* rhombohedral NaLaIn2I6 (sodium lanthanum indium iodide) in R3, #146: RS-DDH calculated band gap E_g 3.46 eV
* orthorhombic Hf2PdO (hafnium palladium oxide) in Cmcm, #63: DFT-r2SCAN calculated band gap E_g 0.00 eV
* cubic Mo2ZnO4 (molybdenum zinc oxide) in Fd-3m, #227, uniaxial strain ε = -1.5% along [110]: PBEsol+DMFT calculated band gap E_g 0.00 eV
* tetragonal SiGe in P-4m2, #115, +0.5% isotropic strain within the (100) plane: DFT-HSE06 calculated band gap E_g 1.01 eV; vs lab value: Si0.5Ge0.5 (alloy, amorphous): optical gap = 1.43 eV (film, hydrogenated a-Si,Ge:H, about 50 at.% Ge, magnetron sputtered, Tauc plot)
* Ag2HgSiSSe3 in Cm: DFT-HSE06 calculated band gap E_g 1.07 eV
* CoRh6Ni in I4/mmm: DFT-PBEsol calculated band gap E_g 0.00 eV
* BaSrPb2Zn2N4 in Amm2: DFT (LDA) calculated band gap E_g 0.38 eV
* monoclinic Mg2CrN3 (magnesium chromium nitride) in C2/c, #15, in the Mg2WN3 lattice: DFT-HSE06 calculated band gap E_g 1.13 eV